Compound  Case  Theory  Remark  Log10 of the equilibrium fractional coverage by the intact molecule, ignoring reactions (250 °C)
methyl-terminated amorphous SiO2 with residual OH (2.8 Si-CH3 and 1.4 OH per nm²), a model of SiOCH  methoxytrimethylsilane adsorbed, 1.45 nm² cell, gas at 10 Pa  transition-state theory on HSE06-D3(BJ)//r²SCAN+rVV10  not checked against measurements; one patch of a glass that a learned potential made; the slab may have a lower form  -5.5